DFT results

According to HSE06, monoclinic Li2CrPaSe4 (space group P2/m, monoclinic) has a computed minimum vertical gap between the valence and conduction bands of 0.90 eV.
At the r²SCAN level, orthorhombic TiAg2Zn4 (space group Cmmm, orthorhombic) shows a formation energy from the elements of -0.07 eV atom⁻¹.
At the r²SCAN level, monoclinic SZO (space group C2/m, monoclinic) shows an electron effective mass m* of 0.54 m₀.
According to r²SCAN, monoclinic La3Rh2Au4 (space group C2/m, monoclinic) has a 450 nm reflectance of 44 %, a 550 nm reflectance of 52 %, a 633 nm reflectance of 53 % and a 650 nm reflectance of 53 %.